Calculated properties

formula & space group & case & theory & remark & κ$_{L}$ (⊥ c, 300 K) [W/(m·K)] & c-axis lattice thermal conductivity κ$_{L}$ at 300 K [W/(m·K)] \\
\hline
4H-silicon carbide & P6$_{3}$mc, no. 186 & interstitial Cl atom, 4H, q = +1, without phonon-carrier scattering, n$_{def}$ = 1×10²⁰ cm⁻³ & PBEsol (partly with r2SCAN force constants) + T-matrix and Boltzmann transport & the same calculation in r2SCAN missed its lab check on dopants that give free carriers; the defect's scattering is probably a little low & 205 & 184 \\